Simulation summary

aminated monoclinic HfO₂(001) slab with 3.8 NH₂ and 3.8 OH per nm², both in bridge sites, Mo atom (in F5Mo; bonded to 5 F, and to O of the surface) of reacted MoF6 (split into F5Mo (on O) and F (on Hf)), θ = 0.95 nm⁻² / r2SCAN ΔSCF on r2SCAN+rVV10 geometries (remark: not checked against measurements; the surface is metastable, as it has a lower form; other products may be lower; less sure for a transition metal in a compound) / initial-state part of BE(Mo 3d5/2) − BE(3d5/2 of Mo bonded to 6 F in MoF₆ gas) -2.93 eV
GaN(10-10), with one F on each top Ga and one H on each top N, Mo atom (in Cl2MoO2; bonded to 2 O and 2 Cl, and to 2 F of the surface) of reacted MoO2Cl2 (turned into Cl2FMoO2 (with F from the slab, on F and Ga)), coverage 1.01 per nm² / r2SCAN ΔSCF on r2SCAN+rVV10 geometries (remark: not checked against measurements; other products may be lower; less sure for a transition metal in a compound) / initial-state component of the Mo 3d5/2 chemical shift with respect to molybdenum bonded to 2 oxygen and 2 chlorine atoms in gaseous MoO₂Cl₂ 1.11 eV